DFT results

magnesium vanadium oxide (MgVO₂) (R3̄m, #166), temperature: 1600 by PET-OMat, by classical dynamics => mean linear thermal expansion coefficient from 300 to 1600 K by molecular dynamics with a universal interatomic potential 16.2 ppm/K